Compound & Space group & Case & Theory & Remark & Result \\
\hline
the gas-phase dissociation CrO2(OH)(OtBu) → CrO(OH)(OtBu) + O & - & - & ωB97M-V//ωB97X-D3(BJ) & not checked against measurements; the double hybrid and the other functionals disagree & bond dissociation energy (BDE) at 0 K 3.93 eV \\
corundum (Al$_2$O$_3$) & - & Mg–C complex ($\mathrm{Mg_{Al}}$–$\mathrm{C_{Al}}$), charge -1, spin 1/2, about C1 symmetry, nucleus: Al with 6 O at 1.82 to 2.12 Å, 3.18 Å from the atom with the most spin & PBEsol on HSE06 geometries & the isotropic part lacks core polarization & a$_{iso}$(²⁷Al) 30.2 MHz; ²⁷Al anisotropic hyperfine constant b (A∥ = a + 2b) 2.17 MHz \\
wurtzite AlN & - & H–Li complex ($\mathrm{H_{i}}$–$\mathrm{Li_{Al}}$), charge 0, spin 1/2, about Cs symmetry, nucleus: N with 3 Al at 1.82 to 1.85 Å and 1 Li at 1.89 Å, 3.41 Å from the atom with the most spin, mean of 2 alike & DD-PBE0 on HSE06 geometries & - & ¹⁴N Fermi contact hyperfine constant 1.28 MHz; nitrogen-14 anisotropic hyperfine parameter (A∥ − a)/2 1.40 MHz; e²Qq/h (¹⁴N) -0.59 MHz; net spin within the atom's Voronoi cell 0.024 electrons \\
HCOO on chd-precovered Ru(0001) (1.3 chd/nm²) & - & 1.59 nm² cell, chd: 1,3-cyclohexadiene & RPBE//rev-vdW-DF2 & the same calculation in rev-vdW-DF2 missed its lab check on clean surfaces; the search may have missed a lower arrangement of the layer & ΔE$_f$ (vs. H$_2$O(g), CH$_4$(g), H$_2$(g)) 1.63 eV \\
a shorted capacitor of wurtzite GaN (0001) between IrO2-ended SrIrO3(001) electrodes & - & 8 cation planes thick, cubic perovskite SrIrO3 strained to fit the film, single domain & spin-polarized r²SCAN+rVV10 on geometries relaxed without spin & the same calculation in HSE06 missed its lab check; an electrode reconstructed; an interface reacted; sensitive to spin; in GaN, electron barriers came out too high and hole barriers too low & electron Schottky barrier height with polarization pointing away from the interface 1.11 eV; Φ$_n$ (P pointing toward the interface) 1.14 eV; p-type Schottky barrier with polarisation pointing away from the interface 1.22 eV; hole Schottky barrier height with polarization pointing toward the interface 1.19 eV \\
InGaZnO$_4$ & P2/m & W–Mg complex ($\mathrm{W_{In}}$–$\mathrm{Mg_{Zn}}$), Ga and Zn ordered in rows, charge +1, spin 1, on the In site with 6 O at a mean 2.19 Å, about C1 symmetry, nucleus: In with 6 O at 2.14 to 2.23 Å, 3.34 Å from the atom with the most spin & r²SCAN on HSE06 geometries & sensitive to the k-mesh & ¹¹⁵In nuclear quadrupole coupling constant 146 MHz; net spin within the atom's Voronoi cell 0.021 electrons \\
OH adsorbed on H-terminated 4H-SiC(000-1), with one H on each top C atom & - & adsorbed as the whole molecule, 1.02 per square nanometre & r²SCAN+rVV10 & not checked against measurements; a bond of the surface opens & ΔE$_{ads}$ (negative means binding) -1.56 eV \\
an N vacancy with added O near the interface of Si3N4 on Si(001) & - & 0.3 Å into the amorphous Si3N4 from interface 1 & HISS & one site in one model; the carrier is trapped on other atoms nearby; the defect moves or rebonds away from this site; includes a wider rearrangement of the stack; its depth differs with its charge; not checked against measurements & energy required to remove O as a free atom with E$_F$ at the center of the Si bandgap 10.43 eV \\
zinc blende GaP & - & vacancy–Te complex ($\mathrm{V_{Ga}}$–$\mathrm{Te_{P}}$), charge +1, spin 3/2, about C3v symmetry, nucleus: P with 3 Ga at 2.35 to 2.37 Å, with the most spin, mean of 3 alike & HSE06 hybrid DFT & the ground state is unsure; the isotropic part lacks core polarization & isotropic component of the phosphorus-31 hyperfine tensor 108 MHz; b(³¹P) (A∥ = a + 2b) 72.1 MHz \\
clean Al(111) & - & ordered monolayer of the phosphonic acid C7H9O3P (R-PO(OH)2 → RPO3H* + ½ H2, R = benzyl), packing density 4.15 molecules/nm², 2 per supercell & rev-vdW-DF2 & this kind of calculation missed its lab check & monolayer thickness d between the uppermost atoms of the uncoated substrate and of the molecules, neglecting H 7.9 angstrom \\
polar orthorhombic ZrO$_2$ (space group Pca2_1) with 3.12% of the cations replaced by Al and 1.56% of the anions replaced by H & - & cell and ions relaxed to zero stress, single Zr$_{31}$AlO$_{63}$H SQS cell & HSE06 on r²SCAN+rVV10 geometries & not checked against measurements & computed band gap (counting any defect levels) 5.31 eV \\
amorphous In$_3$GaZn$_2$O$_8$ capped with amorphous HfO$_2$ & - & O atom (bonded to 2 Hf at 2.00 to 2.06 Å and 1 Zn at 2.01 Å; 1.0 Å from the defect's centre; 0.9 Å into the amorphous HfO2 from the interface) at an O vacancy (charge +2; 0.1 Å into the amorphous HfO2 from the interface) in a stack & PBEsol ΔSCF on HSE06 geometries & atoms' shifts narrowly missed their lab check; one small model of the interface; includes a wider rearrangement of the stack; atoms move off their sites & defect-induced shift in the O 1s binding energy of the same atom 0.74 eV; O 1s ΔBE, initial-state part (with defect minus without, same atom) 0.65 eV; contribution of final-state screening to the oxygen 1s XPS shift compared with the same atom without the defect 0.09 eV \\
Mo atom inserted into amorphous Al$_3$O$_3$N & - & defect charge +3, energetically preferred site of each cell, arithmetic mean over cells & r2SCAN meta-GGA & this method missed its lab check; a learned potential made the glass & nearest-neighbor distance of Mo 2.03 angstrom \\
sinoite (Si$_2$N$_2$O) & - & P–P complex ($\mathrm{P_{Si}}$–$\mathrm{P_{Si}}$), charge +1, spin 1/2, about C1 symmetry, nucleus: N with 1 P at 1.67 Å and 2 Si at 1.75 to 1.76 Å, 1.67 Å from the atom with the most spin & HSE06 hybrid DFT & this charge is never the stable one & local p-channel spin population (PAW-sphere projection) 0.052 electrons \\
F adsorbed on clean Rh(100), coverage 20.9 nm⁻² & - & reaction F(g) → F(surface), periodic surface cell, 1.15 nm² in area & RPBE//r²SCAN+rVV10 & r2SCAN+rVV10 missed its lab check; a rebuilt layer, which a real surface needn't reach; its electronic state is in doubt; r2SCAN+rVV10's magnetism here may be an artefact & coverage-averaged reaction energy, 0 → this coverage -2.94 eV \\
HfO$_2$ & Pca2$_1$ & F–Al complex ($\mathrm{F_{O}}$–$\mathrm{Al_{Hf}}$), charge +1, spin 1/2, on the O site with 3 Hf at a mean 2.10 Å, about C1 symmetry, nucleus: Hf with 7 O at 2.01 to 2.55 Å, 2.55 Å from the atom with the most spin & PBEsol on HSE06 geometries & a lower, rearranged state exists; the electron may be partly the host's own; the isotropic part lacks core polarization & ¹⁷⁷Hf isotropic hyperfine parameter a$_{iso}$ -4.47 MHz; ¹⁷⁷Hf dipolar HFC A$_{dip}$ (A∥ = A$_{iso}$ + 2A_dip) 0.83 MHz \\
symmetric Σ9 (221)[1-10] tilt boundary with Co-for-Ni substitution in NiAl (CsCl prototype) & - & areal solute density 4.06 atoms/nm² & PBEsol + Landauer transport & the same calculation in r2SCAN missed its lab check on pure metals' clean boundaries; a lower structure may exist; the solute hardly binds there; the solute's site lies off the boundary plane; what a magnetic solute adds depends strongly on the functional; the functionals differ on the solute's moment; may not be converged; its magnetic state is unsure & specific resistance, ↑ spin channel only 2.13 fΩ m²; AR_↓ 2.13 fΩ m² \\
non-crystalline In–Ga–Zn oxide with [In]:[Ga]:[Zn] = 1:4:1 & - & H atom (neighbours Ga at 1.60 Å (which has 3 O), Ga at 2.07 Å (3 O); nearest O at 2.62 and 2.81 Å) at an O vacancy holding one H (charge 0; as H on metal; the missing O was bonded to 2 Ga and 1 Zn; nearest metals Ga at 1.8 Å, Ga at 1.9 Å, Zn at 2.1 Å, Zn at 3.5 Å and In at 3.7 Å) & HSE06 on r²SCAN geometries & a learned potential made the glass; it may ionize in a larger cell; this form is never the stable one in HSE06 & s-like net spin within the atom's PAW radius -0.006 electrons \\
heavily tin-doped BAs (F-43m, 1.1×10²¹ dopant atoms/cm³ on 3.12% of the boron sites) & - & neutral dopants in a periodic supercell, undoped r2SCAN lattice parameters, without SOC & TASK on r²SCAN geometries & not checked against measurements & band velocity at E$_F$ normalised to the undoped value after correction for band folding by the dopant array 0.96; band-unfolding weight on the Fermi surface 78 %; Sn character of the band at the Fermi surface 7.5 %; fraction of the band on the replaced host atom prior to doping, at the Fermi surface 1.4 % \\
AlCl3 adsorbed on Al-terminated Al3Ti(110) precovered with 15.0 F per nm² & - & lateral cell area: 1.4 nm² & r²SCAN+rVV10//rev-vdW-DF2 & the same calculation in rev-vdW-DF2 missed its lab check on clean surfaces; the surface itself rearranges; the layer rearranges into a lower form than its reference; an adsorbed state may be short-lived; may include a further rebuilding of the surface & binding energy to the surface (negative if bound) -1.24 eV \\
non-crystalline In-Zn oxide of metal composition In:Zn = 2:1 & - & In atom (bonded to 4 O; to 5 O without the defect; 2.37 Å from the defect) at an O vacancy (charge +2; the missing O was bonded to 4 In; nearest metals In at 2.4 Å, In at 2.5 Å, In at 2.5 Å, In at 2.7 Å and Zn at 3.5 Å) & r2SCAN meta-GGA & not checked against measurements; a learned potential made the glass; without the cell's charged background, about 0.2 eV higher per unit of positive charge; with the core hole its sign may differ & initial-state In 1s core-level binding energy shift relative to the In average in the defect-free film 0.33 eV; initial-state In 1s core-level shift (CLS) from the same atom's binding energy in the pristine structure 0.40 eV \\
α-cristobalite SiO2(101) with 4.9 single silanols per nm² & - & band of the rock of CH3 bonded to Hf (mixed with the motion of the slab's own bonds; 3 modes per cell) at the reacting site after the step O-H* + Hf(MeCp)2Me(OMe) → O-Hf(MeCp)Me(OMe)* + MeCpH, 1.6 nm² cell & DFT (PBEsol) & not checked against measurements; the product may have lower forms; less sure, as it couples to atoms that were held & IR intensity per cell from the dynamic dipole normal to the surface 8.1 km/mol \\
O-vacancy defect in a-In-Ga-Zn-O of metal composition In:Ga:Zn = 2:3:1 (atomic) & - & mean across sites & HSE06 + transition-state theory with r²SCAN prefactors & a learned potential made the glass; not checked against measurements; leaves out hops that are too fast for the theory, which lowers the mean & base-10 logarithm of the transition-state-theory rate (per second) for the lowest-barrier vacancy hop, q = +2, 400 °C 7.8 \\
InAs & F-43m & shear plane (111), shear direction [11-2], remaining stresses zero & r2SCAN meta-GGA & - & change in volume when sheared to 21% strain -1.4 %; change in volume when sheared to 24.5% strain -1.9 %; change in volume when sheared to 28% strain -2.5 %; change in volume when sheared to 31.5% strain -3.2 %; change in volume when sheared to 35% strain -4.0 %; change in volume when sheared to 38.5% strain -5.0 % \\